Computed values

Ba2SrB6O12 (#167), mobile holes (h⁺) / HSE06 + SOC / Seebeck coefficient at 600 K (doping 1e+18 per cm³) 752 μV/K / Seebeck coefficient at 600 K (doping 1e+19 per cm³) 553 μV/K / Seebeck coefficient at 600 K (doping 1e+20 per cm³) 354 μV/K / Seebeck coefficient at 600 K (doping 1e+21 per cm³) 150 μV/K